DFT results

## 3C-SiC (space group F-43m), Mn on Si's site, 3C polytype, charge 0, spin 3/2, about Cs symmetry, nucleus: Si with 4 C at 1.88 to 1.89 Å, 3.08 Å from the atom with the most spin, mean of 2 alike
r2SCAN on HSE06 geometries results
remark: the isotropic part lacks core polarization
Fermi-contact hyperfine coupling a for silicon-29: -10.0 MHz
anisotropic part b of the silicon-29 hyperfine interaction (where A∥ = a + 2b): -0.75 MHz

## diamond cubic Si (space group Fd-3m), S on Si's site next to interstitial F, charge 0, spin 1/2, about Cs symmetry, nucleus: Si with 4 Si at 2.36 to 2.37 Å, 8.06 Å from the atom with the most spin
hybrid DFT (HSE06) results
remark: probably depends on the cell's size; sensitive to the k-mesh; the isotropic part lacks core polarization
Fermi-contact hyperfine coupling a for silicon-29: -19.8 MHz
anisotropic part b of the silicon-29 hyperfine interaction (where A∥ = a + 2b): -0.28 MHz